Within PBEsol, RhCuTi2 in P4/mmm (on the lattice of RhCuAl2) (remark: doubtful) is found to have a mean Fermi velocity of 2.532 10⁵ m/s.
hcp Re was studied in PBEsol (remark: doubtful), where its mean Fermi velocity equals 5.164 10⁵ m/s.
Within r²SCAN, rhombohedral Hf2CO in R3m, #160 (remark: doubtful) is found to have a mean Fermi velocity of 3.398 10⁵ m/s.
L10 NiCu was studied in r²SCAN, where its mean Fermi velocity equals 3.149 10⁵ m/s.
ε-HfH2 in I4/mmm, #139 was studied in LAK (remark: doubtful), where its mean Fermi velocity equals 4.823 10⁵ m/s.
omega-phase Ti (pressure: 12 GPa) was studied in LAK, where its mean Fermi velocity equals 2.282 10⁵ m/s.
Within PBEsol, B2 ZnAu in Pm-3m (remark: doubtful) is found to have a mean Fermi velocity of 16.03 10⁵ m/s.
D022 VAl3 in I4/mmm, #139 was studied in PBE, where its mean Fermi velocity equals 2.146 10⁵ m/s.